Calculated properties

At the r2SCAN level, Ca2Mg5Y (I4/mmm) shows a volume per atom of 28 A^3/atom. According to MACE-MPA-0 (machine-learned potential), Sr2Pb4TeSe5 (C2/m) has a modulus of rigidity (Hill average) of 22.89 GPa, a Young's modulus E in the Hill approximation of 57.91 GPa, a maximum zone-centre vibrational frequency of the computational cell of 171.1 1/cm, a ΔH_mix relative to SrPb2Te3 (P-3m1) and SrPb2Se3 (P-3m1) of -3.232 meV per atom, a Poisson's ratio ν_H in the Hill approximation of 0.265 and a longitudinal sound velocity v_l (polycrystalline) of 3.276 km s⁻¹. At the r2SCAN level, aluminum-site germanium (Ge_Al) in monoclinic AlSBr (C2/m, #12) (1 out of 12) (remark: doubtful: it includes the strain energy of another functional's geometry) shows an energy of substitution of 3.3 eV. According to SevenNet-0 (machine-learned potential), tetragonal Pu2Pt2In (P4/mbm, #127) (remark: not the ground state) has a volume per atom of 22 A^3/atom.